Compound & Functional & E_f [eV/atom] \\
\hline
Cs2NaSbCl6 double perovskite & rev-vdW-DF2 & -1.74 \\